Compound & Symmetry & System & Functional & Remark & Result \\
\hline
MnO6PbTe(11-20) & P312 & 10.2 Å film & HSE06 & not the ground state & ionization energy 7.52 eV \\
Sc6RuP2 & P-62m & (10-10) surface, 12.4 Å film & MGGAC & - & work function 2.88 eV \\
HfO5Y2 & C2/c & niobium incorporated on the hafnium sublattice, 1 in 4 & r2SCAN+D3(BJ) & - & substitution energy 3.34 eV \\
BiSc2Se & C2/m & - & optPBE-vdW & - & density of states within about 0.4 eV of the Fermi level 0.556 states/eV per atom \\
Pd6Ag2B & Fm-3m & neutral Ag vacancy, 36-atom cell, from the pure elements & HSE06 & doubtful: it includes the strain energy of another functional's geometry & defect formation energy 1.62 eV \\
CHf4N6Ti3 & R3m & - & BLYP & - & density of states within about 0.4 eV of the Fermi level 0.355 states/eV per atom \\
BaLaCuS3 & P21/m & (010) surface, 6.1 Å film & r²SCAN & - & ionization energy 3.93 eV \\
Y3CuO & Cmcm & (100) surface, 3.6 Å film & PBEsol & - & density of states within about 0.4 eV of the Fermi level 0.890 states/eV per atom \\
La4PtSeS2 & P2/m & neutral La vacancy (next to 1 Pt, 3 S and 2 Se), 32-atom cell, from the pure elements & HSE06 & doubtful: it includes the strain energy of another functional's geometry & defect formation energy 2.97 eV \\
ClPd6Se7 & Pm & far pair & LDA & doubtful: it includes the strain energy of another functional's geometry & interaction energy of the pair (negative for attraction) -0.047 eV \\
CoFePd2(100) & I4/mmm & 7.5 Å film & PET-OMat-S (machine-learned potential) & - & surface energy 1.82 J/m2 \\
CoFe2Ni3(11-20) & P-3m1 & 3.7 Å film & HSEsol & doubtful: the cells may be in different spin or electronic states, so their differences needn't come from the stated change & work function 4.01 eV \\